Simulation summary

formula	theory	remark	log10 of the rate constant for desorption in s⁻¹ at 200 °C	log10 of the rate constant for desorption in s⁻¹ at 300 °C	log10 of the rate constant for desorption in s⁻¹ at 400 °C
C(CO)CHCHCHCH ring adsorbed on Rh(211)	detailed balance with unit sticking on r2SCAN+rVV10//rev-vdW-DF2	the same calculation in rev-vdW-DF2 missed its lab check on binding energies; the slab's lower magnetic state isn't used	-26.1	-18.2	-12.7